crystal  space group  case  theory  remark  substitution energy [eV]
Mo2V2Se7Te  Cm  Cr(V) defect (next to 4 Se and 2 Te), 1 in 4  MS-B86bl  doubtful: it includes the strain energy of another functional's geometry  0.96